Calculated properties

Compound; Space group; Case; Theory; Remark; Result
PbCdOCl2; P2_1/c, no. 14; (010) slab, 6.0 Å thin film; BEEF-vdW; doubtful: it includes the strain energy of another functional's geometry; surface energy per unit area 0.2 J/m2
TiV3O8; C222, no. 21; -; AM05; doubtful: it includes the strain energy of another functional's geometry; E_mix (ref. TiO2 and VO2, both I41/amd) 15.62 meV/atom